Computed values

## Si(100)-(2×1), with one Cl on each dimer atom, etch step (*Si)2(*SiCl)Si• + SF6(g) → (*Si)2(*SiCl)SiF + SF5(g) (the dangling bond taking F from SF6), 1.18 nm² cell
transition-state theory on HSE06-D3(BJ)//r2SCAN+rVV10 with a ωB97M-V cluster correction results
remark: r2SCAN+rVV10 missed its lab check on barriers; semilocal DFT tends to lower or remove radicals' barriers
log10 of the rate of crossing the barrier in s⁻¹ (from the gas at 1 Torr, per free site, 25 °C): -6.0
log10 of the rate of crossing the barrier in s⁻¹ (from the gas at 1 Torr, per free site, 250 °C): -1.8
log10 of the rate of crossing the barrier in s⁻¹ (from the gas at 1 Torr, per free site, 600 °C): 0.6
log10 of the rate constant of crossing the barrier in s⁻¹ (from the adsorbed state, 25 °C): 1.4
log10 of the rate constant of crossing the barrier in s⁻¹ (from the adsorbed state, 250 °C): 6.6